Computed values

clean β-Ga₂O₃(010) surface, I atom (bonded to 2 Ga of the surface) of reacted SiH2I2 (split into SiH2 (on O) and 2 × I (on Ga)), θ = 0.73 nm⁻² by r2SCAN ΔSCF on r2SCAN+rVV10 geometries (remark: its lab check passed, but had no case like this; the surface is metastable, as it has a lower form; other products may be lower) -> I 3d5/2 binding energy (referenced to the vacuum level of the adsorbate-free surface, calibrated to one measured line) 626.16 eV
rhombohedral BaTiO₃, point defect Ni_Ba by DFT-HSE06 -> shortest Ni–O separation, defect charge +2 1.77 Å, off-center displacement of Ni (charge state +2) 1.45 Å, shortest Ni–O separation, defect charge +1 1.80 Å, off-center displacement of Ni (charge state +1) 1.47 Å, shortest Ni–O separation, defect charge 0 1.95 Å, off-center displacement of Ni (charge state 0) 1.23 Å
near-interface O vacancy in GeO₂/Ge(001), 0.6 Å into the amorphous GeO2 from interface 1, total charge 0, reaction: among the atoms of Ge-Ge + NH3, a step that breaks N-H and forms Ge-H by r2SCAN + transition-state theory with a kT/h prefactor (remark: one path at one site in one model; a more direct path may be much lower; an end point may not be fully relaxed; the path dips below its start; not checked against measurements) -> order of magnitude, log10(k/s⁻¹), of the forward rate with zero-point vibrational energy correction at 125 °C 10.6, order of magnitude, log10(k/s⁻¹), of the forward rate with zero-point vibrational energy correction at 400 °C 11.7
4-atom Mn nucleus on an Al(111) substrate, lowest-energy structure found, unreacted with the surface by RPBE (remark: the same calculation in r2SCAN+rVV10 missed its lab check) -> energy released per atom when isolated adatoms aggregate into the cluster (positive if exothermic) 0.51 eV, energy required to detach a single atom from the cluster onto the bare surface as an isolated adatom 0.60 eV, Eb = (E_slab + n E_atom − E_cluster/slab)/n 2.35 eV
reaction AlH(iPr-amd)* → Al(iPr-amd)* + H* on Al/Cu-terminated θ-CuAl2(101), iPr-amd: N,N'-diisopropylacetamidinate by rev-vdW-DF2 (remark: this method missed its lab check) -> activation barrier relative to the adsorbed reactant 0.38 eV
a-InGaZnO (In:Ga:Zn = 1:2:1), H atom (neighbours Ga at 1.56 Å (which has 3 O), Zn at 2.21 Å (3 O); nearest O at 2.59 and 2.72 Å) at interstitial H (charge -1; as H on metal; nearest metals Ga at 1.6 Å, Zn at 2.2 Å, Zn at 2.6 Å, Ga at 3.1 Å and Ga at 3.2 Å) by DFT-r2SCAN (remark: such values missed their lab check, which had only other elements; a learned potential made the glass; usually not the lowest form at this charge; includes a lasting rearrangement of the glass) -> C_Q (e²qQ/h) of ²H 0.073 MHz, asymmetry parameter of the nuclear quadrupole interaction 0.16
hydroxylated bixbyite Y2O3(111), with 3.1 bridging OH per nm², band of the O-H stretch of OH bonded to three Y (one mode per cell) at the reacting site after the step O-H* + MoO2Cl2 → O-MoO2Cl* + HCl, 1.9 nm² cell by rev-vdW-DF2 (remark: such values missed their lab check in r2SCAN+rVV10; the product may have lower forms) -> harm. freq. 3694 cm⁻¹
reaction Ru(EtCp)(dmpd)* → Ru(dmpd)* + (EtCp)* on Ru(10-15) precovered with 5.9 NH per nm², 1.69 nm² cell, dmpd: 2,4-dimethylpentadienyl by harmonic transition-state theory on optB88-vdW//rev-vdW-DF2 (remark: the same calculation in rev-vdW-DF2 missed its lab check on clean surfaces' barriers; the barrier may be far too high, as the path may not begin at the reactant's lowest pose; the saddle has no imaginary mode on a rigid slab; the layer rearranges into a higher form than its reference, and a lower one may exist; the search may have missed a lower arrangement of the layer; may be too fast, as any rise to the separated fragments isn't counted) -> decadic logarithm of the reactive sticking coefficient at 300 °C in the absence of blocking by the layer 0.0
β-PbF2(111), ligand transfer F* + AlCl(CH3)2 → Cl* + AlF(CH3)2, which hands Cl to a top Pb atom (originally bonded to 7 F), 1.35 nm² cell by ωB97M-V//r2SCAN+rVV10 (remark: not checked against measurements) -> energy of the most stable bound state found, relative to the separated reactants -2.46 eV
orthorhombic antipolar Hf₀.₅Zr₀.₅O₂ (space group No. 61, Pbca) containing yttrium on 6.25% and tantalum on 6.25% of its cation sites, polar-phase (001) in-plane lattice, ε∥ = -2%, this phase in its lowest-energy epitaxial orientation, single quasirandom Hf₁₄Zr₁₄Y₂Ta₂O₆₄ supercell by DFT (LDA) (remark: not checked against measurements) -> energy relative to the polar o-phase (Pca2_1) film -46.1 meV per formula unit
In_Cu in a-Cu₅₀Ta₅₀, average over sites by DFT-r2SCAN (remark: this method missed its lab check; a learned potential made the glass; only 1 site gave a value; sites were chosen for an easy hop of the host's atom) -> ΔQ relative to Cu self-diffusion (ΔEm − Eb, vacancy mechanism, Eb > 0 for attraction) -0.19 eV
O-enriched TiN(001)/monoclinic HfO₂(010)/TiN(001) heterostructure (O excess of 3.7 nm⁻²), O atom (bonded to 1 Si at 1.69 Å and 3 Hf at 2.22 to 2.46 Å; bonded to the added Si; 4.3 Å into the monoclinic HfO2(010) from the electrode's outer plane) at Si on Hf's site (3.6 Å into the monoclinic HfO2(010) from the electrode's outer plane) in a stack by r2SCAN ΔSCF (remark: atoms' shifts narrowly missed their lab check; one small model of the interface; includes a wider rearrangement of the stack) -> O 1s chemical shift relative to the same atom in the absence of the defect 1.01 eV
alpha-Al₂O₃, La_Al-Mg_Al pair, charge 0, spin 1/2, about C1 symmetry, nucleus: Al with 6 O at 1.85 to 1.97 Å, 1.86 Å from the atom with the most spin by r2SCAN on HSE06 geometries (remark: the isotropic part lacks core polarization) -> ²⁷Al isotropic hyperfine coupling constant -10.8 MHz, b(²⁷Al) = (A∥ − A_iso)/2 0.62 MHz
a shorted capacitor of polar (Pca21) Hf0.5Zr0.5O2 (001) between Pd(110) electrodes, 8 cation planes thick, ordered alloy, fcc Pd strained to fit the film, abrupt single-domain model, polarization counted from cubic fluorite, polarized from bottom to top, with one O moved from the film's outermost layer into the electrode at the top interface, one per 79 Å², neutral cell, planes counted from the interface that the polarization points away from by r2SCAN+rVV10 (remark: not checked against measurements; an electrode reconstructed; the defect may be spread over several sites) -> cation–anion polar displacement along the film normal in cation plane 2 0.28 Å, cation–anion polar displacement along the film normal in cation plane 3 0.29 Å, cation–anion polar displacement along the film normal in cation plane 4 0.29 Å, cation–anion polar displacement along the film normal in cation plane 5 0.29 Å, cation–anion polar displacement along the film normal in cation plane 6 0.30 Å, cation–anion polar displacement along the film normal in cation plane 7 0.31 Å
C (Fd-3m), Zn on C's site, charge 0, spin 1, about C2v symmetry, nucleus: Zn with 4 C at 1.78 to 1.84 Å, part of the defect, 1.84 Å from the atom with the most spin by DFT-HSE06 (remark: the isotropic part lacks core polarization) -> ⁶⁷Zn principal hyperfine coupling constant (smallest in magnitude) -31.7 MHz, principal component of A(⁶⁷Zn) with the second-largest absolute value -35.0 MHz, ⁶⁷Zn principal hyperfine coupling constant (largest in magnitude) -68.5 MHz
a-InGaZnO (In:Ga:Zn = 10:1:1), O atom (neighbours Zn at 2.12 Å (which has 5 O), In at 2.13 Å (6 O), In at 2.14 Å (6 O), In at 2.26 Å (4 O); 3.0 Å from the defect) at an O vacancy holding one H (charge -1; as H on metal; the missing O was bonded to 4 In; nearest metals In at 2.0 Å, In at 2.4 Å, Zn at 2.6 Å, In at 2.8 Å and In at 2.8 Å) by HSE06 ΔSCF on r2SCAN geometries (remark: not checked against measurements; a learned potential made the glass; it may ionize in a larger cell; metals trap two of the electrons, and in HSE06 such forms are almost never as stable as charge +1; includes a lasting rearrangement of the glass; without the cell's charged background, about 0.2 eV higher per unit of positive charge) -> O 1s core-level binding energy shift relative to the O average in the defect-free film 0.08 eV